First-principles data

crystal; symmetry; system; experiment; theory; calculated energy gap [eV]
strontium chloride; P6_3/mmc; -; SrCl2 (Fm-3m): band gap = 7.5 eV; GW (G₀W₀@PBE); 6.0
CoPd2K2S4; Fmmm; spins antiparallel between neighbouring (001) planes; -; GGA-PBEsol; 0.0
FeHf2N; R-3m; -; -; HSE; 0.0
Zn2Hg3Se2Te3; Imm2; -; -; HSE; 0.3